Simulation summary

The 193Ir Mössbauer spectrum of Ti2Ni2Ir2ZnAl (P-4m2) was studied in r²SCAN, where its quadrupole splitting (Ir) equals -0.23 mm/s, its field gradient Vzz (Ir) equals -1.49 ×10²¹ V/m² and its field gradient's asymmetry (Ir) equals 0.10.
The 197Au Mössbauer spectrum of NiIrAu (P4/nmm) was studied in r²SCAN, where its quadrupole splitting (Au) equals 0.85 mm/s, its field gradient Vzz (Au) equals 7.98 ×10²¹ V/m² and its field gradient's asymmetry (Au) equals 0.00.
The 197Au Mössbauer spectrum of AuSb3Se3 (P21/m) was studied in r2SCAN+rVV10, where its quadrupole splitting (Au) equals -1.11 mm/s, its field gradient Vzz (Au) equals -10.1 ×10²¹ V/m² and its field gradient's asymmetry (Au) equals 0.47.
Within r²SCAN, the 193Ir Mössbauer spectrum of Zr3NiIr2InGa2 (Amm2) is found to have a quadrupole splitting (Ir) of 6.47 mm/s, a field gradient Vzz (Ir) of 41.8 ×10²¹ V/m² and a field gradient's asymmetry (Ir) of 0.14.
Within r²SCAN, recoil-free γ-ray resonance absorption by iridium-193 in cubic CoCuIrTa (No. 216) is found to have a quadrupole splitting (Ir) of -0.32 mm/s, a field gradient Vzz (Ir) of -2.07 ×10²¹ V/m² and a field gradient's asymmetry (Ir) of 0.00.
Recoil-free γ-ray resonance absorption by gold-197 in tetragonal AuBa2NPt (No. 123) was studied in r2SCAN+rVV10, where its quadrupole splitting (Au) equals -0.79 mm/s, its field gradient Vzz (Au) equals -7.48 ×10²¹ V/m² and its field gradient's asymmetry (Au) equals 0.00.
Within r²SCAN, the 193Ir Mössbauer spectrum of La3Ir2Zn4 (C2/m) is found to have a quadrupole splitting (Ir) of 4.90 mm/s, a field gradient Vzz (Ir) of 27.8 ×10²¹ V/m² and a field gradient's asymmetry (Ir) of 0.97.
Within r2SCAN+rVV10, recoil-free γ-ray resonance absorption by gold-197 in trigonal AuInSb (No. 156) is found to have a quadrupole splitting (Au) of 0.11 mm/s, a field gradient Vzz (Au) of 1.06 ×10²¹ V/m² and a field gradient's asymmetry (Au) of 0.00.
Recoil-free γ-ray resonance absorption by gold-197 in trigonal Au2CaGa2Zn (No. 164) was studied in r²SCAN, where its quadrupole splitting (Au) equals 1.45 mm/s, its field gradient Vzz (Au) equals 13.7 ×10²¹ V/m² and its field gradient's asymmetry (Au) equals 0.00.
Recoil-free γ-ray resonance absorption by iridium-193 in tetragonal Ge4In2Ir4La (No. 121) was studied in r²SCAN, where its quadrupole splitting (Ir) equals -1.95 mm/s, its field gradient Vzz (Ir) equals -12.6 ×10²¹ V/m² and its field gradient's asymmetry (Ir) equals 0.09.
Recoil-free γ-ray resonance absorption by iridium-193 in rhombohedral Ga4IrLaRh2 (No. 166) was studied in r²SCAN, where its quadrupole splitting (Ir) equals -0.57 mm/s, its field gradient Vzz (Ir) equals -3.71 ×10²¹ V/m² and its field gradient's asymmetry (Ir) equals 0.00.
The 193Ir Mössbauer spectrum of Sc2IrGa3 (Fmmm) was studied in r²SCAN, where its quadrupole splitting (Ir) equals 5.37 mm/s, its field gradient Vzz (Ir) equals 34.8 ×10²¹ V/m² and its field gradient's asymmetry (Ir) equals 0.05.
Within r²SCAN, the 197Au Mössbauer spectrum of Pd4AgAu4 (I4/mmm) is found to have a quadrupole splitting (Au) of -0.34 mm/s, a field gradient Vzz (Au) of -3.07 ×10²¹ V/m² and a field gradient's asymmetry (Au) of 0.57.
Within r2SCAN+rVV10, recoil-free γ-ray resonance absorption by iridium-193 in triclinic Cl10Gd6Ir (No. 2) is found to have a quadrupole splitting (Ir) of 7.24 mm/s, a field gradient Vzz (Ir) of 45.7 ×10²¹ V/m² and a field gradient's asymmetry (Ir) of 0.40.
Within r²SCAN, recoil-free γ-ray resonance absorption by iridium-193 in orthorhombic IrRhY (No. 74) is found to have a quadrupole splitting (Ir) of -2.91 mm/s, a field gradient Vzz (Ir) of -18.8 ×10²¹ V/m² and a field gradient's asymmetry (Ir) of 0.17.
Recoil-free γ-ray resonance absorption by gold-197 in orthorhombic Au2Ba6Ni (No. 58) was studied in r²SCAN, where its quadrupole splitting (Au) equals 0.46 mm/s, its field gradient Vzz (Au) equals 3.82 ×10²¹ V/m² and its field gradient's asymmetry (Au) equals 0.96.
Within r2SCAN+rVV10, recoil-free γ-ray resonance absorption by iridium-193 in CdI2-type iridium ditelluride is found to have a quadrupole splitting (Ir) of 0.84 mm/s, a field gradient Vzz (Ir) of 5.45 ×10²¹ V/m² and a field gradient's asymmetry (Ir) of 0.00.
Recoil-free γ-ray resonance absorption by iridium-193 in hexagonal Ir3Zn4 (No. 176) was studied in r²SCAN, where its quadrupole splitting (Ir) equals -0.38 mm/s, its field gradient Vzz (Ir) equals -2.42 ×10²¹ V/m² and its field gradient's asymmetry (Ir) equals 0.29.
Recoil-free γ-ray resonance absorption by iridium-193 in orthorhombic In4IrPdSr2 (No. 38) was studied in r²SCAN, where its quadrupole splitting (Ir) equals 2.52 mm/s, its field gradient Vzz (Ir) equals 16.2 ×10²¹ V/m² and its field gradient's asymmetry (Ir) equals 0.23.
Recoil-free γ-ray resonance absorption by iridium-193 in orthorhombic GaIrPtZn (No. 47) was studied in r²SCAN, where its quadrupole splitting (Ir) equals 2.23 mm/s, its field gradient Vzz (Ir) equals 13.1 ×10²¹ V/m² and its field gradient's asymmetry (Ir) equals 0.80.
Within r²SCAN, recoil-free γ-ray resonance absorption by gold-197 in hexagonal AuCa2P3Zn2 (No. 194) is found to have a quadrupole splitting (Au) of 6.31 mm/s, a field gradient Vzz (Au) of 59.5 ×10²¹ V/m² and a field gradient's asymmetry (Au) of 0.00.
Within r²SCAN, recoil-free γ-ray resonance absorption by iridium-193 in cubic Eu3Ge4Ir4 (No. 217) is found to have a quadrupole splitting (Ir) of -0.55 mm/s, a field gradient Vzz (Ir) of -3.56 ×10²¹ V/m² and a field gradient's asymmetry (Ir) of 0.08.
Within r²SCAN, recoil-free γ-ray resonance absorption by iridium-193 in cubic CoGaIrMn (No. 216) is found to have a quadrupole splitting (Ir) of 0.66 mm/s, a field gradient Vzz (Ir) of 4.27 ×10²¹ V/m² and a field gradient's asymmetry (Ir) of 0.00.
Within r²SCAN, recoil-free γ-ray resonance absorption by iridium-193 in trigonal Ir2Mg6Pt (No. 164) is found to have a quadrupole splitting (Ir) of -0.53 mm/s, a field gradient Vzz (Ir) of -3.45 ×10²¹ V/m² and a field gradient's asymmetry (Ir) of 0.00.